Computed values

ZnGaInO$_{4}$ (P2/m), complex formed by a Ga vacancy and a Zn-on-Ga antisite (V$_{\mathrm{Ga}}$–Zn$_{\mathrm{Ga}}$), with its cations ordered, net spin 0 μB at charge -2 and 1 μB at charge -3, in a metastable form at charge -2
functional: HSE
remark: one charge is never the lowest (negative U); may be a broken-symmetry spin state; the pair isn't bound at some charges; such energies were too low in their lab check
vertical photoluminescence energy for electron capture at charge -2: 0.26 eV
vertical photoionization energy for electron emission from charge state -3: 2.25 eV
vertical emission energy for radiative hole capture at charge state -3: 0.77 eV
Franck-Condon photoionization energy for hole release from charge -2: 2.76 eV

HfO2 (Pca21), Al on Hf's site, net spin 2 μB at charge +1 and 1 μB at charge 0
functional: DD-r2SCAN
remark: the same atoms are lower as another defect; such values missed their lab check
vertical photoluminescence energy for electron capture at charge +1: 4.55 eV
Franck-Condon photoionization energy for hole release from charge +1: 2.32 eV

c-Si, complex formed by N at an interstitial site and a substitutional Bi atom (N$_{\mathrm{i}}$–Bi$_{\mathrm{Si}}$), net spin 1 μB at charge +1 and 0 μB at charge 0
functional: HISS
remark: such values missed their lab check
vertical photoluminescence energy for electron capture at charge +1: 0.33 eV
vertical photoionization energy for electron emission from charge state 0: 1.26 eV
vertical emission energy for radiative hole capture at charge state 0: 0.16 eV
Franck-Condon photoionization energy for hole release from charge +1: 1.09 eV

wurtzite AlN (P63mc), Ga on Al's site next to a vacancy of Al, net spin 2 μB at charge +1 and 3 μB at charge 0
functional: r²SCAN
remark: may be a broken-symmetry spin state; such energies were too low in their lab check
vertical photoluminescence energy for electron capture at charge +1: 4.17 eV
Franck-Condon photoionization energy for hole release from charge +1: 0.74 eV

bixbyite In$_{2}$O$_{3}$, Na substituting for In (Na$_{\mathrm{In}}$), on the In site with 6 O neighbours at a mean 2.18 Å, net spin 1 μB at charge -1 and 0 μB at charge -2
functional: HISS
remark: one charge is never the lowest (negative U); such values missed their lab check
vertical photoluminescence energy for electron capture at charge -1: 0.47 eV
vertical photoionization energy for electron emission from charge state -2: 3.07 eV

HfZrO4 (Pc), Rh on Hf's site, net spin 0 μB at charge -1 and 1 μB at charge -2
functional: DD-r2SCAN
remark: a lower electronic state was found; such values missed their lab check
vertical photoluminescence energy for electron capture at charge -1: 0.95 eV
vertical photoionization energy for electron emission from charge state -2: 3.94 eV

4H-SiC (P63mc), Sc on Si's site next to interstitial C, on the quasi-cubic site of Si, net spin 0 μB at charge -1 and 1 μB at charge -2
functional: DD-r2SCAN
remark: such values missed their lab check
vertical photoluminescence energy for electron capture at charge -1: 0.20 eV
vertical photoionization energy for electron emission from charge state -2: 1.15 eV
vertical emission energy for radiative hole capture at charge state -2: 2.35 eV
Franck-Condon photoionization energy for hole release from charge -1: 3.30 eV

zinc-blende ZnS (F-43m), Ge on Zn's site, net spin 0 μB at charge +2 and 1 μB at charge +1
functional: r²SCAN
remark: such energies were too low in their lab check
vertical photoluminescence energy for electron capture at charge +2: 0.85 eV
vertical photoionization energy for electron emission from charge state +1: 2.38 eV
vertical emission energy for radiative hole capture at charge state +1: 0.33 eV
Franck-Condon photoionization energy for hole release from charge +2: 1.86 eV

rutile SnO2 (P42/mnm), Cr on Sn's site, net spin 2 μB at charge +2 and 1 μB at charge +1
functional: HISS
remark: the spin is unsure; such values missed their lab check
vertical photoluminescence energy for electron capture at charge +2: 1.70 eV
Franck-Condon photoionization energy for hole release from charge +2: 2.35 eV

ZB GaAs, complex formed by an As vacancy and C substituting for As (V$_{\mathrm{As}}$–C$_{\mathrm{As}}$), net spin 0 μB at charge +2 and 1 μB at charge +1
functional: HISS
remark: one charge is never the lowest (negative U); such values missed their lab check
vertical photoluminescence energy for electron capture at charge +2: 0.72 eV
vertical photoionization energy for electron emission from charge state +1: 1.64 eV
vertical emission energy for radiative hole capture at charge state +1: 0.08 eV
Franck-Condon photoionization energy for hole release from charge +2: 1.00 eV

beta-Ga2O3 (C2/m), vanadium (V, which isn't a vacancy) on Ga's site, on the Ga site with 6 O neighbours at a mean 2.00 Å, net spin 0 μB at charge +2 and 1 μB at charge +1, in a metastable form at charge +2
functional: HISS
remark: such values missed their lab check
vertical photoluminescence energy for electron capture at charge +2: 2.83 eV

β-Si$_{3}$N$_{4}$, complex formed by P substituting for Si and P substituting for Si (P$_{\mathrm{Si}}$–P$_{\mathrm{Si}}$), net spin 1 μB at charge +1 and 0 μB at charge 0, in a metastable form at charge +1
functional: HSE
remark: it has rearranged away from the named sites; one charge is never the lowest (negative U); such energies were too low in their lab check
vertical photoluminescence energy for electron capture at charge +1: 2.53 eV
vertical photoionization energy for electron emission from charge state 0: 5.31 eV
vertical emission energy for radiative hole capture at charge state 0: 0.46 eV
Franck-Condon photoionization energy for hole release from charge +1: 3.24 eV

alpha-quartz SiO$_{2}$, complex formed by Mg substituting for Si and F substituting for O (Mg$_{\mathrm{Si}}$–F$_{\mathrm{O}}$), net spin 1 μB at charge 0 and 0 μB at charge -1
functional: DD-r2SCAN
remark: such values missed their lab check
vertical photoluminescence energy for electron capture at charge 0: 5.17 eV
vertical photoionization energy for electron emission from charge state -1: 8.41 eV
vertical emission energy for radiative hole capture at charge state -1: 2.17 eV
Franck-Condon photoionization energy for hole release from charge 0: 5.41 eV

rutile GeO$_{2}$, Cu substituting for Ge (Cu$_{\mathrm{Ge}}$), net spin 3 μB at charge 0 and 2 μB at charge -1
functional: HISS
remark: such values missed their lab check
vertical photoluminescence energy for electron capture at charge 0: 2.77 eV
Franck-Condon photoionization energy for hole release from charge 0: 2.27 eV

HfSiO4 (I41/amd), Cu on Hf's site, net spin 4 μB at charge +1 and 3 μB at charge 0
functional: DD-r2SCAN
remark: the same atoms are lower as another defect; the spin is unsure; such values missed their lab check
vertical photoluminescence energy for electron capture at charge +1: 5.85 eV
Franck-Condon photoionization energy for hole release from charge +1: 2.73 eV

α-Al$_{2}$O$_{3}$, complex formed by an O vacancy and N substituting for O (V$_{\mathrm{O}}$–N$_{\mathrm{O}}$), net spin 1 μB at charge +2 and 0 μB at charge +1, in a metastable form at charge +1
functional: r²SCAN
remark: such energies were too low in their lab check
vertical photoluminescence energy for electron capture at charge +2: 4.36 eV
Franck-Condon photoionization energy for hole release from charge +2: 2.79 eV